Simulation summary

When orthorhombic Pt<sub>3</sub>Rh<sub>3</sub>Al<sub>2</sub> (No. 47) is calculated with optB88-vdW, the electronic density of states near the Fermi level (within about 0.2 eV) is 0.700 states/eV per atom.
We ran r²SCAN+D3(BJ) on hexagonal PtSeTe (No. 186) and found that its electronic density of states near the Fermi level (within about 0.2 eV) is 0.548 states/eV per atom.
We ran LDA on orthorhombic VMnIrRh (No. 47) and found that its electronic density of states near the Fermi level (within about 0.2 eV) is 0.846 states/eV per atom, its Fermi-surface average of v<sub>F</sub> is 4.280 10⁵ m/s, its spin polarization ratio near the Fermi energy is -21.35 %, its Hill-averaged shear modulus G<sub>H</sub> is 166.1 GPa, its Young's modulus E in the Hill approximation is 418.3 GPa and its maximum atom-resolved spin moment is 1.766 Bohr magnetons.
We ran PBEsol on monoclinic Mn<sub>2</sub>Pt<sub>3</sub>Ni<sub>3</sub> (No. 8) (remark: not the ground state) and found that its electronic density of states near the Fermi level (within about 0.2 eV) is 1.404 states/eV per atom, its spin polarization ratio near the Fermi energy is 5.81 % and its maximum atom-resolved spin moment is 2.849 Bohr magnetons.